{"compound": "tetragonal Mo2 Ni11 Pd1 Zn2", "space_group": "I4/mmm", "method": "r2SCAN", "theoretical E_g [eV]": 0.00}
{"compound": "trigonal Al1 F6 K2", "space_group": "P-3m1", "method": "HSE06", "remark": "doubtful: it includes the strain energy of another functional's geometry", "enthalpy of formation [eV atom⁻¹]": -2.81}